Computed values

compound & space group & system & method & remark & result \\
\hline
BaPbZr₂O₆ & No. 25 & under uniaxial strain of +3% in the [001] direction, other dimensions fixed & vdW-DF & doubtful & CBM effective mass 0.71 m_e \\
ScGa₂AlO₆ & No. 146 & - & GGA-PBE & - & calculated E_gap 3.53 eV \\